Computed values

gaseous TaFCl⁻, triplet, anion of: chlorofluorotantalum by ωB97X-D3(BJ) (remark: a ground state's spin is unsure) => Ta–F interatomic distance 1.909 Å, Ta–Cl interatomic distance 2.371 Å, θ_Cl-Ta-F 180 degrees
gaseous TaF2Cl3⁺, doublet, cation of: trichlorodifluorotantalum by ωB97X-D3(BJ) => distance from the tantalum centre to a ligand fluorine atom 1.819 Å, shortest distance from the central tantalum atom to a ligand chlorine atom 2.195 Å, longest Ta–Cl distance from the central atom to a ligand 2.390 Å, smallest Cl–Ta–Cl bond angle 65 degrees, maximum Cl–Ta–Cl valence angle 107 degrees, minimum Cl-Ta-F angle 89 degrees
gaseous TaFCl4⁻, doublet, anion of: tetrachlorofluorotantalum by ωB97X-D3(BJ) => Ta–F interatomic distance 1.871 Å, shortest distance from the central tantalum atom to a ligand chlorine atom 2.341 Å, longest Ta–Cl distance from the central atom to a ligand 2.415 Å, smallest Cl–Ta–Cl bond angle 91 degrees, maximum Cl–Ta–Cl valence angle 177 degrees, minimum Cl-Ta-F angle 89 degrees